Calculated properties

HSE06 ΔSCF on r2SCAN+rVV10 geometries gives a surface O atom (bonded to Si; 4.1 Å below the adsorbate-free surface's top heavy atom) beside intact adsorbed OH on amorphous SiO2 with 4.1 Si-CH3 per nm² (coverage 0.69 per nm²) (remark: its lab check passed, but had no case like this; one small patch, and a learned potential made the glass; at best metastable, as a reacted form is lower; a bond of the surface opens; less sure, as electrons probably drifted into a level that the hole pulls down; about the mean of a spin-split line) an O 1s core ionization energy (relative to the vacuum level of the surface with no adsorbate, calibrated using one experimental peak) of 539.23 eV and a ΔEB(O 1s) relative to the substrate line of 1.95 eV.

HSE06 ΔSCF on r2SCAN+rVV10 geometries gives an O atom (bonded to C and Hf; one of 2 alike) of intact adsorbed Hf(OtBu)4 on hydroxylated m-HfO2(-111) with terminal and bridging OH coverages of 2.3 and 2.3 nm⁻² (coverage 0.57 per nm²) (remark: its lab check passed, but had no case like this) an O 1s core ionization energy (relative to the vacuum level of the surface with no adsorbate, calibrated using one experimental peak) of 535.41 eV and a ΔEB(O 1s) relative to the substrate line of 0.22 eV.

r2SCAN ΔSCF on r2SCAN+rVV10 geometries predicts that a surface O atom (bonded to Zr, and to Zr of the adsorbate; 0.6 Å above the adsorbate-free surface's top heavy atom; one of 2 alike) beside the adsorbed product of the step O-H* + (O)2Zr(NMe2)2* → (O)3Zr(NMe2)* + HNMe2 (earlier: Zr(NMe2)4 binds at O-H and loses NMe2 as HNMe2, then the grafted group loses NMe2 as HNMe2 to another O-H) on hydroxylated (-111) surface of monoclinic ZrO2 with 4.5 bridging OH groups per nm² (coverage 0.75 per nm²) (remark: its lab check passed, but had no case like this; the product may have lower forms) has an O 1s core ionization energy (relative to the vacuum level of the surface with no adsorbate, calibrated using one experimental peak) of 533.81 eV, a ΔEB(O 1s) relative to the substrate line of -0.86 eV, an initial-state contribution to the substrate-referenced oxygen 1s binding-energy shift of -0.90 eV and a final-state (screening) contribution to the O 1s binding energy shift from the substrate line of 0.04 eV.

HSE06 ΔSCF on r2SCAN+rVV10 geometries gives a surface O atom (bonded to H and La, and to Al of the adsorbate; 1.1 Å above the adsorbate-free surface's top heavy atom) beside the adsorbed product of the step O-H* + O-AlMe(OiPr)* → (O)2Al(OiPr)* + CH4 (earlier: AlMe2(OiPr) monomer binds at O-H and loses Me as CH4) on hydroxyl-terminated hexagonal La2O3(0001) with a surface OH density of 10.0 nm⁻² (coverage 0.83 per nm²) (remark: its lab check passed, but had no case like this; one of several forms of this termination; the surface is metastable, as it has a lower form; the product may have lower forms; a little less sure, as it converged slowly) an O 1s core ionization energy (relative to the vacuum level of the surface with no adsorbate, calibrated using one experimental peak) of 535.61 eV.